DFT results

With r2SCAN+rVV10 on rev-vdW-DF2 geometries, we obtain for an ordered monolayer of the phosphonic acid C11H25O4P (R-PO(OH)2 → RPO3H* + H*, R = 11-hydroxyundecyl, H* on a surface anion) on clean anatase TiO<sub>2</sub>(101) surface (2.58 molecules/nm², 1 per cell) (remark: not checked against measurements) a per-molecule reaction energy ΔE<sub>r</sub> (from the uncoated surface and gaseous reactant, ΔE<sub>r</sub> < 0 favorable) of -3.42 eV. Calculations on an ordered monolayer of the phosphonic acid C4H11O3P (R-PO(OH)2 → RPO3H* + H*, R = butyl, H* on a surface anion) on bare monoclinic WO3(001) (1.84 molecules per nm², 1 per cell) with optB88-vdW on rev-vdW-DF2 geometries (remark: not checked against measurements; protons moved, so the layer isn't quite the equation's product) yield a per-molecule reaction energy ΔE<sub>r</sub> (from the uncoated surface and gaseous reactant, ΔE<sub>r</sub> < 0 favorable) of -2.64 eV. Calculations on an ordered monolayer of the amine C6H7N (R-NH2 → RNH2*, R = phenyl) on bare (0001)-oriented cobalt surface (3.17 molecules/nm², 1 per cell) with optB88-vdW on rev-vdW-DF2 geometries (remark: not checked against measurements) yield a per-molecule reaction energy ΔE<sub>r</sub> (from the uncoated surface and gaseous reactant, ΔE<sub>r</sub> < 0 favorable) of -1.23 eV. With optB88-vdW on rev-vdW-DF2 geometries, we obtain for an ordered monolayer of the thiol C12H26S (R-SH → RS* + ½ H2, R = dodecyl) on bare Ta(110) (5.21 molecules per nm², 2 per cell) (remark: not checked against measurements) a per-molecule reaction energy ΔE<sub>r</sub> (from the uncoated surface and gaseous reactant, ΔE<sub>r</sub> < 0 favorable) of -3.86 eV. With optB88-vdW on rev-vdW-DF2 geometries, we obtain for an ordered monolayer of the phosphonic acid C6H7O3P (R-PO(OH)2 → RPO3* + H2, R = phenyl) on bare (111)-oriented copper surface (3.64 molecules/nm², 1 per cell) (remark: not checked against measurements) a per-molecule reaction energy ΔE<sub>r</sub> (from the uncoated surface and gaseous reactant, ΔE<sub>r</sub> < 0 favorable) of -0.81 eV. Calculations on an ordered monolayer of the phosphonic acid C4H11O3P (R-PO(OH)2 → RPO3* + H2, R = butyl) on bare (110)-oriented tungsten surface (4.04 molecules/nm², 2 per cell) with optB88-vdW on rev-vdW-DF2 geometries (remark: not checked against measurements) yield a per-molecule reaction energy ΔE<sub>r</sub> (from the uncoated surface and gaseous reactant, ΔE<sub>r</sub> < 0 favorable) of -3.86 eV. With r2SCAN+rVV10 on rev-vdW-DF2 geometries, we obtain for an ordered monolayer of the phosphonic acid C8H19O3P (R-PO(OH)2 → RPO3H* + ½ H2, R = octyl) on bare Mo(110) (3.58 molecules per nm², 1 per cell) (remark: not checked against measurements) a per-molecule reaction energy ΔE<sub>r</sub> (from the uncoated surface and gaseous reactant, ΔE<sub>r</sub> < 0 favorable) of -3.45 eV and a substrate workfunction (WF) before SAM deposition of 4.76 eV. Calculations on an ordered monolayer of the aminosilane C14H16F17NSi (O-H* + R-SiMe2(NMe2) → O-SiMe2R* + HNMe2, R = 1H,1H,2H,2H-perfluorodecyl) on OH-terminated α-Al<sub>2</sub>O<sub>3</sub>(0001) with a bridging OH density of 15.3 nm⁻² (2.04 molecules/nm², 2 per cell) with BEEF-vdW on rev-vdW-DF2 geometries (remark: not checked against measurements) yield a per-molecule reaction energy ΔE<sub>r</sub> (from the uncoated surface and gaseous reactant, ΔE<sub>r</sub> < 0 favorable) of -0.88 eV. With BEEF-vdW on rev-vdW-DF2 geometries, we obtain for an ordered monolayer of the thiol C12H23F3S (R-SH → RS* + ½ H2, R = 12,12,12-trifluorododecyl) on bare (0001)-oriented ruthenium surface (3.97 molecules/nm², 1 per cell) (remark: not checked against measurements) a per-molecule reaction energy ΔE<sub>r</sub> (from the uncoated surface and gaseous reactant, ΔE<sub>r</sub> < 0 favorable) of -2.53 eV and a substrate workfunction (WF) before SAM deposition of 5.23 eV. With rev-vdW-DF2, we obtain for an ordered monolayer of the silanetriol C2H8O3Si (O-H* + R-Si(OH)3 → O-Si(OH)2R* + H2O, R = ethyl) on α-quartz SiO<sub>2</sub>(0001) with a surface concentration of geminal silanols of 9.7 × 10¹⁴ cm⁻² (3.25 molecules/nm², 2 per cell) (remark: not checked against measurements; the silanes aren't cross-linked) a per-molecule reaction energy ΔE<sub>r</sub> (from the uncoated surface and gaseous reactant, ΔE<sub>r</sub> < 0 favorable) of -0.58 eV and an area-normalized reaction energy with respect to the uncoated substrate and the vapor (negative values favorable) of -1.9 eV/nm². With r2SCAN+rVV10 on rev-vdW-DF2 geometries, we obtain for an ordered monolayer of the carboxylic acid C7H6O2 (R-COOH → RCOO* + H*, R = phenyl, H* on a surface anion) on adsorbate-free Cu<sub>2</sub>O(111) (3.23 molecules/nm², 1 per cell) (remark: not checked against measurements; a non-stoichiometric surface may be more stable; protons moved, so the layer isn't quite the equation's product; includes a rearrangement of the surface) a per-molecule reaction energy ΔE<sub>r</sub> (from the uncoated surface and gaseous reactant, ΔE<sub>r</sub> < 0 favorable) of -1.92 eV. With BEEF-vdW on rev-vdW-DF2 geometries, we obtain for an ordered monolayer of the thiol C8H18S (R-SH → RS* + ½ H2, R = octyl) on bare (111)-oriented platinum surface (4.28 molecules/nm², 2 per cell) (remark: not checked against measurements) a per-molecule reaction energy ΔE<sub>r</sub> (from the uncoated surface and gaseous reactant, ΔE<sub>r</sub> < 0 favorable) of -1.55 eV and a substrate workfunction (WF) before SAM deposition of 5.92 eV. With BEEF-vdW on rev-vdW-DF2 geometries, we obtain for an ordered monolayer of the alkyne C8H6 (Ge-H* + R-C≡CH → Ge-CH=CHR*, R = phenyl) on H-passivated Ge(100)-2×1 surface with H–Ge–Ge–H dimers (3.13 molecules/nm², 2 per cell) (remark: not checked against measurements) a per-molecule reaction energy ΔE<sub>r</sub> (from the uncoated surface and gaseous reactant, ΔE<sub>r</sub> < 0 favorable) of -2.01 eV. Calculations on an ordered monolayer of the carboxylic acid C11H5F17O2 (R-COOH → RCOO* + H*, R = 1H,1H,2H,2H-perfluorodecyl, H* on a surface anion) on bare monoclinic HfO2(001) (3.79 molecules per nm², 1 per cell) with rev-vdW-DF2 (remark: not checked against measurements; includes a rearrangement of the surface) yield a per-molecule reaction energy ΔE<sub>r</sub> (from the uncoated surface and gaseous reactant, ΔE<sub>r</sub> < 0 favorable) of -3.04 eV and an area-normalized reaction energy with respect to the uncoated substrate and the vapor (negative values favorable) of -11.5 eV/nm². Calculations on an ordered monolayer of the thiol C6H6S (R-SH → RS* + ½ H2, R = phenyl) on adsorbate-free TiN(100) (3.2 molecules/nm², 2 per cell) with optB88-vdW on rev-vdW-DF2 geometries (remark: not checked against measurements) yield a per-molecule reaction energy ΔE<sub>r</sub> (from the uncoated surface and gaseous reactant, ΔE<sub>r</sub> < 0 favorable) of -1.86 eV.